First-principles data

Compound	Space group	System	Functional	Remark	Result
InAl3As4	P-43m	C on As's site, an ordered alloy	DFT-r2SCAN	-	Bader charge of the C atom (defect charge -1) -2.55 e
CaF2	Fm-3m	C(F) center	DFT-r2SCAN	this charge state isn't settled	Bader charge of the C atom (defect charge -2) -1.80 e; Bader charge of the C atom (defect charge -3) -2.23 e